[r²SCAN] As3 Ga7 N3 Sb1 (R3, no. 146): volume per atom = 17.6 Å³/atom
[HSE] Co3 Ga2 Mn1 (P2/m, no. 10) (remark: doubtful: it relaxed to a cell whose proportions differ from the given one's by over 8%): magnetic moment per atom = 1.50 μ_B/atom